Computed values

Ge2STe in Pm, +2% biaxial strain in the (001) plane, other dimensions held by GGA-PBE -> total energy per atom referenced to zero strain 5.556 meV/atom, avg. in-plane stress (+ = tension) 1.593 GPa